## single Al adatom on 3% biaxially tensile-strained Mo(110)
r2SCAN+rVV10 results
nearest Mo neighbor distance at the minimum-energy binding site: 2.54 Å
adatom z coordinate at its ground-state site, with the clean surface's topmost atom at z = 0: 1.87 Å
Bader charge at the most stable site: 0.52 e
absolute value of the Hirshfeld-projected spin moment on the adatom, most stable site: 0.00 Bohr magnetons